Q: What does PBEsol give for MoWIn2O8 (P-1, no. 2) (remark: doubtful)?
A: The ΔEf is -1.87 eV atom⁻¹.

Q: What does HSE06 give for a neutral copper-site vacancy (next to 4 Ag and 8 Cu) in AgCu3 (P4/mmm, no. 123) (copper-rich, 32 atoms/cell) (remark: doubtful: it includes the strain energy of another functional's geometry)?
A: The E_f is 0.76 eV.